Simulation summary

Compound  Space group  System  Theory  Remark  Result
c-BN  -  N on the B site, total magnetization (μB): 1 for q = +1, 0 for q = 0  r2SCAN + one-dimensional multiphonon theory with HSE06 coupling  depends on where the coupling is taken; such values missed their lab check badly, and real capture can be far faster  direct multiphonon capture cross-section at 300 K (hole capture at charge 0) 2.3e-20 cm²
wurtzite GaN  -  As substitutional on N adjacent to a B substitutional on Ga, total magnetization (μB): 1 for q = +1, 0 for q = 0  HSE06 + one-dimensional multiphonon theory  from an extrapolated curve; near or past the s-wave limit, so it only shows fast capture; such values missed their lab check badly, and real capture can be far faster  direct multiphonon capture cross-section at 300 K (hole capture at charge 0) 7.5e-14 cm²; direct multiphonon capture cross-section at 150 K (hole capture at charge 0) 1.1e-13 cm²; direct multiphonon capture cross-section at 450 K (hole capture at charge 0) 5.9e-14 cm²; direct multiphonon capture coefficient at 300 K (hole capture at charge 0) 7.5e-07 cm³/s; activation energy of the capture cross-section near 300 K (hole capture at charge 0) -0.01 eV
cubic GaP  -  Pt substitutional on Ga, total magnetization (μB): 2 for q = +1, 3 for q = 0  DD-r2SCAN + one-dimensional multiphonon theory with HSE06 coupling  the spin is unsure; from an extrapolated curve; such values missed their lab check badly, and real capture can be far faster  direct multiphonon capture cross-section at 300 K (hole capture at charge 0) 1.4e-15 cm²
HfZrO4  Pc  Si on Hf's site, net spin 0 μB at charge 0 and 1 μB at charge -1, in a metastable form at charge -1  DD-r2SCAN + one-dimensional multiphonon theory with HSE06 coupling  it has rearranged away from the named sites; from an extrapolated curve; such values missed their lab check badly, and real capture can be far faster  direct multiphonon capture cross-section at 300 K (electron capture at charge 0) 1.9e-14 cm²
bixbyite In2O3  -  In monovacancy adjacent to F in an interstitial position, In site surrounded by 6 O atoms averaging 2.19 Å away, m_tot(q = 0) = 2 μB, m_tot(q = -1) = 1 μB  HSE06 + one-dimensional multiphonon theory  the same atoms are lower as another defect; one charge is never the lowest (negative U); other routes probably dominate; such values missed their lab check badly, and real capture can be far faster  direct multiphonon capture cross-section at 300 K (electron capture at charge 0) 9.5e-20 cm²; direct multiphonon capture cross-section at 150 K (electron capture at charge 0) 2e-21 cm²; direct multiphonon capture cross-section at 450 K (electron capture at charge 0) 4.8e-19 cm²; direct multiphonon capture coefficient at 300 K (electron capture at charge 0) 2.4e-12 cm³/s; activation energy of the capture cross-section near 300 K (electron capture at charge 0) 0.12 eV
anatase TiO2  -  Sn substitutional on Ti, total magnetization (μB): 1 for q = +1, 0 for q = 0  HSE06 + one-dimensional multiphonon theory  the host also self-traps holes; from an extrapolated curve; such values missed their lab check badly, and real capture can be far faster  direct multiphonon capture cross-section at 300 K (hole capture at charge 0) 2.3e-15 cm²; direct multiphonon capture cross-section at 150 K (hole capture at charge 0) 2.4e-15 cm²; direct multiphonon capture cross-section at 450 K (hole capture at charge 0) 2.4e-15 cm²; direct multiphonon capture coefficient at 300 K (hole capture at charge 0) 2.2e-08 cm³/s; activation energy of the capture cross-section near 300 K (hole capture at charge 0) 0.00 eV
diamond cubic Si  Fd-3m  Sn at a substitutional site adjacent to N in an interstitial position, total magnetization (μB): 0 for q = +1, 1 for q = 0  DD-r2SCAN + one-dimensional multiphonon theory with HSE06 coupling  from an extrapolated curve; other routes probably dominate; such values missed their lab check badly, and real capture can be far faster  direct multiphonon capture cross-section at 300 K (electron capture at charge +1) 2e-20 cm²
wurtzite AlN  P63mc  Hf on Al's site next to a vacancy of N, net spin 1 μB at charge +1 and 2 μB at charge 0  HSE06 + one-dimensional multiphonon theory  other routes probably dominate; such values missed their lab check badly, and real capture can be far faster  direct multiphonon capture cross-section at 300 K (electron capture at charge +1) 8.7e-22 cm²; direct multiphonon capture cross-section at 150 K (electron capture at charge +1) 5.5e-22 cm²; direct multiphonon capture cross-section at 450 K (electron capture at charge +1) 2.5e-21 cm²; direct multiphonon capture coefficient at 300 K (electron capture at charge +1) 1.8e-14 cm³/s; activation energy of the capture cross-section near 300 K (electron capture at charge +1) 0.05 eV
zinc-blende ZnS  F-43m  S monovacancy, total magnetization (μB): 0 for q = +2, 1 for q = +1  HSE06 + one-dimensional multiphonon theory  one charge is never the lowest (negative U); from an extrapolated curve; other routes probably dominate; such values missed their lab check badly, and real capture can be far faster  direct multiphonon capture cross-section at 300 K (hole capture at charge +1) 5e-24 cm²; direct multiphonon capture cross-section at 450 K (hole capture at charge +1) 8e-23 cm²; direct multiphonon capture coefficient at 300 K (hole capture at charge +1) 5.7e-17 cm³/s; activation energy of the capture cross-section near 300 K (hole capture at charge +1) 0.20 eV
hexagonal La2O3  -  interstitial O, total magnetization (μB): 1 for q = +1, 0 for q = 0  r2SCAN + one-dimensional multiphonon theory with HSE06 coupling  one charge is never the lowest (negative U); one charge would lose its carrier to a band; the host also self-traps holes; from an extrapolated curve; other routes probably dominate; such values missed their lab check badly, and real capture can be far faster  direct multiphonon capture cross-section at 300 K (hole capture at charge 0) 7.1e-21 cm²
MgO  Fm-3m  Rh substitutional on Mg, total magnetization (μB): 0 for q = +1, 1 for q = 0  DD-r2SCAN + one-dimensional multiphonon theory with HSE06 coupling  from an extrapolated curve; other routes probably dominate; depends on where the coupling is taken; such values missed their lab check badly, and real capture can be far faster  direct multiphonon capture cross-section at 300 K (electron capture at charge +1) 7.5e-20 cm²
monoclinic HfO2  P21/c  Sn on Hf's site next to interstitial H, net spin 1 μB at charge 0 and 0 μB at charge -1, in a metastable form at charge -1  DD-r2SCAN + one-dimensional multiphonon theory with HSE06 coupling  one charge is never the lowest (negative U); such values missed their lab check badly, and real capture can be far faster  direct multiphonon capture cross-section at 300 K (electron capture at charge 0) 4.9e-16 cm²
sapphire (Al2O3)  -  N in an interstitial position, total magnetization (μB): 2 for q = +1, 1 for q = 0  HSE06 + one-dimensional multiphonon theory  the same atoms are lower as another defect; such values missed their lab check badly, and real capture can be far faster  direct multiphonon capture cross-section at 300 K (hole capture at charge 0) 1.5e-17 cm²; direct multiphonon capture cross-section at 150 K (hole capture at charge 0) 1.6e-17 cm²; direct multiphonon capture cross-section at 450 K (hole capture at charge 0) 1.7e-17 cm²; direct multiphonon capture coefficient at 300 K (hole capture at charge 0) 1.2e-10 cm³/s; activation energy of the capture cross-section near 300 K (hole capture at charge 0) 0.00 eV
beta-Si3N4  P63/m  B substitutional on Si adjacent to an O substitutional on N, on N bonded to 3 Si at 1.74 Å on average, magnetization 1 μB per cell at charge -1 and 0 μB per cell at charge -2, not the lowest-energy form at charge -2  r2SCAN + one-dimensional multiphonon theory with HSE06 coupling  one charge is never the lowest (negative U); the pair isn't bound at some charges; from an extrapolated curve; other routes probably dominate; such values missed their lab check badly, and real capture can be far faster  direct multiphonon capture cross-section at 300 K (hole capture at charge -2) 3.2e-22 cm²
beta-Ga2O3  C2/m  H in an interstitial position adjacent to interstitial O, overall spin moment 1 μB when the defect charge is 0, 0 μB when it is -1, metastable arrangement when it is 0  r2SCAN + one-dimensional multiphonon theory with HSE06 coupling  one charge is never the lowest (negative U); such values missed their lab check badly, and real capture can be far faster  direct multiphonon capture cross-section at 300 K (electron capture at charge 0) 3.7e-15 cm²
4H-SiC  P63mc  N substitutional on C adjacent to an O substitutional on C, hexagonal and quasi-cubic C sites, net spin 0 μB at charge +1 and 1 μB at charge 0, metastable configuration at charge +1  HSE06 + one-dimensional multiphonon theory  one charge is never the lowest (negative U); from an extrapolated curve; other routes probably dominate; such values missed their lab check badly, and real capture can be far faster  direct multiphonon capture cross-section at 300 K (electron capture at charge +1) 2.7e-15 cm²; direct multiphonon capture cross-section at 150 K (electron capture at charge +1) 1.8e-16 cm²; direct multiphonon capture cross-section at 450 K (electron capture at charge +1) 7.7e-15 cm²; direct multiphonon capture coefficient at 300 K (electron capture at charge +1) 5.3e-08 cm³/s; activation energy of the capture cross-section near 300 K (electron capture at charge +1) 0.08 eV
antiferrodistortive SrTiO3  -  Os substitutional on Ti, total magnetization (μB): 2 for q = 0, 1 for q = -1  HISS + one-dimensional multiphonon theory with HSE06 coupling  depends on the cell's size; may include a distortion of the host itself; such values missed their lab check badly, and real capture can be far faster  direct multiphonon capture cross-section at 300 K (electron capture at charge 0) 7.1e-15 cm²
InGaZnO4  P2/m  N on O's site next to Zn on Ga's site, with its cations ordered, on the O site with 2 Ga + 2 Zn neighbours at a mean 2.03 Å, net spin 1 μB at charge -1 and 0 μB at charge -2  HISS + one-dimensional multiphonon theory with HSE06 coupling  the pair isn't bound at some charges; such values missed their lab check badly, and real capture can be far faster  direct multiphonon capture cross-section at 300 K (electron capture at charge -1) 3.5e-18 cm²
rutile SnO2  P42/mnm  Mg on Sn's site, net spin 2 μB at charge 0 and 1 μB at charge -1  HISS + one-dimensional multiphonon theory with HSE06 coupling  from an extrapolated curve; near or past the s-wave limit, so it only shows fast capture; such values missed their lab check badly, and real capture can be far faster  direct multiphonon capture cross-section at 300 K (hole capture at charge -1) 3.7e-13 cm²
zinc-blende SiGe  F-43m  vacancy of Ge next to a vacancy of Ge, an ordered alloy, net spin 0 μB at charge 0 and 1 μB at charge -1  HISS + one-dimensional multiphonon theory with HSE06 coupling  the same atoms are lower as another defect; the spin is unsure; may be a broken-symmetry spin state; from an extrapolated curve; other routes probably dominate; such values missed their lab check badly, and real capture can be far faster  direct multiphonon capture cross-section at 300 K (hole capture at charge -1) 3.6e-16 cm²
rutile GeO2  -  Mn substitutional on Ge, total magnetization (μB): 3 for q = 0, 4 for q = -1  r2SCAN + one-dimensional multiphonon theory with HSE06 coupling  a lower electronic state was found; such values missed their lab check badly, and real capture can be far faster  direct multiphonon capture cross-section at 300 K (electron capture at charge 0) 8e-18 cm²
cubic Y2O3  Ia-3  Si on Y's site, on the Y site with 6 O neighbours at a mean 2.28 Å, net spin 1 μB at charge 0 and 0 μB at charge -1, in a metastable form at charge 0  r2SCAN + one-dimensional multiphonon theory with HSE06 coupling  it has rearranged away from the named sites; one charge is never the lowest (negative U); the host also self-traps holes; from an extrapolated curve; other routes probably dominate; such values missed their lab check badly, and real capture can be far faster  direct multiphonon capture cross-section at 300 K (hole capture at charge -1) 2.1e-20 cm²
cubic Sc2O3  Ia-3  Al substitutional on Sc, on Sc bonded to 6 O at 2.12 Å on average, magnetization 1 μB per cell at charge +1 and 0 μB per cell at charge 0, not the lowest-energy form at charge 0  HSE06 + one-dimensional multiphonon theory  from an extrapolated curve; such values missed their lab check badly, and real capture can be far faster  direct multiphonon capture cross-section at 300 K (hole capture at charge 0) 2e-15 cm²; direct multiphonon capture cross-section at 150 K (hole capture at charge 0) 1.7e-15 cm²; direct multiphonon capture coefficient at 300 K (hole capture at charge 0) 8.7e-09 cm³/s; activation energy of the capture cross-section near 300 K (hole capture at charge 0) 0.01 eV
diamond (C)  -  As at a substitutional site adjacent to a single vacancy, total magnetization (μB): 2 for q = +1, 1 for q = 0  r2SCAN + one-dimensional multiphonon theory with HSE06 coupling  other routes probably dominate; such values missed their lab check badly, and real capture can be far faster  direct multiphonon capture cross-section at 300 K (hole capture at charge 0) 7.4e-16 cm²
CuAu-type InGaAs2  -  Ti substitutional on Ga, total magnetization (μB): 0 for q = +1, 1 for q = 0  HISS + one-dimensional multiphonon theory with HSE06 coupling  a lower electronic state was found; one charge would lose its carrier to a band; other routes probably dominate; such values missed their lab check badly, and real capture can be far faster  direct multiphonon capture cross-section at 300 K (hole capture at charge 0) 2.8e-21 cm²
wurtzite ZnO  -  N substitutional on O adjacent to H in an interstitial position, overall spin moment 1 μB when the defect charge is +1, 0 μB when it is 0, metastable arrangement when it is 0  DD-r2SCAN + one-dimensional multiphonon theory with HSE06 coupling  the carrier changes its orbital on the way; one vibration describes it poorly; other routes probably dominate; such values missed their lab check badly, and real capture can be far faster  direct multiphonon capture cross-section at 300 K (electron capture at charge +1) 7.2e-24 cm²
Si2N2O  Cmc21  N on the O site, total magnetization (μB): 1 for q = 0, 0 for q = -1  DD-r2SCAN + one-dimensional multiphonon theory with HSE06 coupling  from an extrapolated curve; other routes probably dominate; such values missed their lab check badly, and real capture can be far faster  direct multiphonon capture cross-section at 300 K (hole capture at charge -1) 1.6e-18 cm²
α-quartz SiO2  P3221  As on Si's site next to C on O's site, net spin 1 μB at charge 0 and 0 μB at charge -1  HSE06 + one-dimensional multiphonon theory  it has rearranged away from the named sites; depends on where the coupling is taken; such values missed their lab check badly, and real capture can be far faster  direct multiphonon capture cross-section at 300 K (electron capture at charge 0) 9.5e-19 cm²; direct multiphonon capture cross-section at 150 K (electron capture at charge 0) 4.7e-19 cm²; direct multiphonon capture cross-section at 450 K (electron capture at charge 0) 2.3e-18 cm²; direct multiphonon capture coefficient at 300 K (electron capture at charge 0) 1.6e-11 cm³/s; activation energy of the capture cross-section near 300 K (electron capture at charge 0) 0.05 eV
ceria (CeO2)  Fm-3m  Sc on Ce's site, net spin 3 μB at charge +2 and 2 μB at charge +1  DD-r2SCAN + one-dimensional multiphonon theory with HSE06 coupling  the same atoms are lower as another defect; from an extrapolated curve; other routes probably dominate; such values missed their lab check badly, and real capture can be far faster  direct multiphonon capture cross-section at 300 K (electron capture at charge +2) 8.3e-21 cm²